Compound	Space group	System	Method	Remark	m$_{e}$* [m_e]	observed
cubic BAs	F-43m	-2.4% biaxial strain in the (001) plane	GFN1-xTB (tight binding)	-	0.35	-
InAl$_{2}$PAs$_{2}$	No. 119	-	DFT-PBEsol	-	0.11	-
3C-SiC	-	-0.5% biaxial strain parallel to (001)	PBE+D3(BJ)	-	0.29	unstrained SiC (cubic, F-43m): electron mass = 0.345 m_e (average mass at X valley)
InAl$_{2}$As$_{3}$	No. 119	-	DFT-PBEsol	-	0.07	-
antifluorite Li2Te	Fm-3m	+1.2% uniaxial strain along [111]	vdW-DF	-	0.27	-
YScGa$_{2}$N$_{4}$	No. 99	lattice parameters set to YScIn$_{2}$N$_{4}$ values	DFT-PBEsol	doubtful: the gap is so narrow that the bands may be inverted	0.11	-
wurtzite AlN	-	+3% uniaxial deformation along [1$\bar{1}$00], cell otherwise fixed	r²SCAN+D3(BJ)	-	0.30	-
InGa$_{2}$P$_{2}$As	No. 156	-	DFT-r2SCAN	-	0.09	-
Al3P2N	Imm2	-	DFT-PBEsol	doubtful: the gap is so narrow that the bands may be inverted	0.34	-
fluorite CdF$_{2}$	-	-	DFT (LDA)	-	0.37	electron mass = 0.4 m_e
ordered K$_{2}$Te$_{0.75}$Se$_{0.25}$	No. 221	-	PBEsol+D3(BJ)	-	0.29	-
zinc-blende GaP	-	+0.8% biaxial strain parallel to (001)	revTPSS	-	0.31	unstrained GaP (zincblende, F-43m): electron mass = 0.35 m_e
ordered Ga$_{0.5}$Al$_{0.5}$N	No. 156	-	PBEsol+D3(BJ)	-	0.24	-
ordered Mg$_{0.5}$Zn$_{0.5}$S$_{0.5}$Se$_{0.5}$	No. 25	+2.4% biaxial (010) strain at constant perpendicular cell length	DFT-PBE	-	0.17	-
C	Fd-3m	+0.8% uniaxial strain along [001]	GFN1-xTB (tight binding)	-	0.37	unstrained C (diamond, Fd-3m): electron mass = 0.386 m_e (single crystal, conductivity, time-resolved cyclotron resonance)
cubic CsCdBr$_{3}$	-	-	PBE+D3	-	0.15	-
cuprite Cu$_{2}$O	-	+1% biaxial (001) strain at constant perpendicular cell length	RPBE	-	0.94	unstrained Cu2O (Pn-3m): electron mass = 1 m_e
NaNCO	No. 160	+0.75% biaxial strain parallel to (0001)	mBJ	-	0.71	-
ordered KI$_{0.75}$Cl$_{0.25}$	No. 221	-	PBE+D3(BJ)	-	0.36	-
ordered CdS$_{0.5}$Se$_{0.5}$	No. 115	+2% uniaxial deformation along [001], cell otherwise fixed	AM05	-	0.08	-
KCdP	No. 129	-	DFT (LDA)	-	0.11	-
ZnTe	F-43m	-	DFT-r2SCAN	-	0.11	electron mass = 0.12 m_e (weighted average over directions)
KO3Cl phase II	R3m	-	DFT (LDA)	-	1.08	-
hexagonal La2O2S	P-3m1	+0.8% biaxial strain in the (0001) plane	DFT-r2SCAN	-	0.98	-